Simulation summary

Calculations on breyite (CaSiO3) (P-1) with G₀W₀@r²SCAN yield a theoretical least direct gap by G0W0 with spin-orbit coupling of 7.98 eV and a theoretical excess of the least direct gap over the band gap by G0W0 with spin-orbit coupling of 0.00 eV.

Calculations on Ca12Bi7Ge12SbO48 (R-3) with DD-r²SCANH with spin-orbit coupling yield an excess of the least direct gap over the band gap by DD-r2SCANH of 0.00 eV.

Calculations on Cu3PO4 (C2/m) (spin-paired calculation) with r²SCANh yield a volume of 11.2 Å³ per atom.

With r²SCAN+rVV10, we obtain for Na2VF5 (P2_1/c) a volume of 12.4 Å³ per atom.

Calculations on HgInGaS4 (I-4) with r²SCAN+rVV10 yield a shear modulus of 18 GPa and a Young's modulus of 46 GPa.

With r²SCAN, we obtain for ScZr4N5 (Immm) a bulk modulus of 254 GPa.

Calculations on a Sn-for-Bi substitution in Bi2(SeO3)2(SeO4) (C2/c) with r²SCAN, against HSE06's band edges yield a defect's donor level, below the conduction-band bottom of 2.53 eV, a defect's acceptor level, above the valence-band top of 2.46 eV, a defect's deepest level, from the nearer band edge of 2.46 eV, a peak of the defect's emission of 1.43 eV and a defect's classical barrier to capture of 0.40 eV.

With r²SCAN, we obtain for Ba16InAl31O64 (P1) a density of 4.13 g/cm³, an energy above competing phases of 8 meV/atom and a cohesive energy of 6.21 eV/atom.

With r²SCANh, we obtain for Pb8Zr7SnO24 (Pm-3m) a magnetic moment of 0.00 μB per atom.

Calculations on Rh2Ir3 (I4/mmm) with r²SCAN yield a magnetic moment of 0.00 μB per atom.

Calculations on Ti3GeC2 (P63/mmc) with r²SCAN yield an elongation of the equilibrium shape of 1.34, a flatness of the equilibrium shape of 1, a share of the equilibrium shape on its main form of face of 43 %, a mean surface energy of the equilibrium shape of 2.289 J/m², a formation energy of a 5 nm particle of -0.725 eV per atom and a sphericity of the equilibrium shape of 0.93.

With r²SCAN, we obtain for the (11-3) face of HfPdGe (P2_1/m) a work function of 4.47 eV.

Calculations on ScHf36Si17C18 (P-6m2) with r²SCAN yield a magnetic moment of 0.00 μB per atom.

Calculations on the (110) face of Ag2Ga2Se3S (C2) with r²SCAN yield a surface energy of 0.37 J/m².

With GGA-PBEsol, we obtain for CaCu3Ru4O12 (Im-3) a density of 6.89 g/cm³, an energy above competing phases of 25 meV/atom and a states at Fermi level of 0.76 per eV per atom.

Calculations on Zr6MnBi2 (P-62m) with r²SCAN yield a bulk modulus of 99 GPa.

With r²SCAN+U, we obtain for Ca6HgCdF16 (Fm-3m) (spin-paired calculation) a volume of 13.5 Å³ per atom.

Calculations on ZrWO5 (C2/c) with HSE yield a theoretical band gap of 4.09 eV.

With RPBE, we obtain for the (111) face of Hf3TaN (Pm-3m) (slab: large) an adsorption energy of H by RPBE of -1.172 eV.

With HSE06+D3, we obtain for Li2ZnSnTe4 (I-42m) a formation energy of -0.62 eV per atom.

Calculations on Zn2InPN4 (Pmn2_1) with r²SCAN+rVV10 yield a formation energy of -0.51 eV per atom.

Calculations on Y2Ir (Pnma) with r²SCAN yield a shear modulus of 17 GPa and a Young's modulus of 48 GPa.

With r²SCAN+rVV10, we obtain for the (110) surface of Hg3BeTe4 (P-43m) (against: water) a semilocal ionisation energy of 5.15 eV and a semilocal electron affinity of 4.48 eV.

With r²SCAN+rVV10, we obtain for In4HfSe8 (R3m) a magnetic moment of 0.00 μB per atom.

With r²SCAN, we obtain for S at an interstitial site in SrPr4Sn15 (P4/mmm) (remark: with one Sn atom pushed out of its site, with the framework broken) a binding energy of one added S atom of 0.78 eV.

Calculations on langasite-type Ca3Ga3TaSi2O14 with the study of doping limits (r²SCAN, against HSE06's band edges) yield a n-type doping limit below the conduction-band bottom of 1.50 eV and a p-type doping limit above the valence-band top of 2.09 eV.

With r²SCAN, we obtain for AgAuO2 (P2_1/c) a density of 9.67 g/cm³, an energy above competing phases of -45 meV/atom and a cohesive energy of 3.22 eV/atom.

With the study of doping limits (r²SCAN, against HSE06's band edges), we obtain for Ag2ZnSiO4 (Pc) a n-type doping limit below the conduction-band bottom of 0.14 eV, a p-type doping limit above the valence-band top of 0.86 eV and a lower doping limit of 0.14 eV.

With r²SCAN, we obtain for the (120) face of NbFeAl (Amm2) a surface energy of 2.35 J/m².

With DD-RSH-CAM, as a correction to r²SCAN+rVV10, we obtain for the (10-10) face of Pr3NbO4I6 (P6_3/m) (remark: 4f levels left out) an ionisation energy by DD-RSH-CAM of 7.10 eV and an electron affinity by DD-RSH-CAM of 4.33 eV.

With HSE, we obtain for Bi2MgTe4 (R-3m) a theoretical least direct gap of 0.98 eV.

Calculations on ordered Hf0.25Zr0.75N (R-3m) with GGA-PBEsol yield a volume of 11.7 Å³ per atom.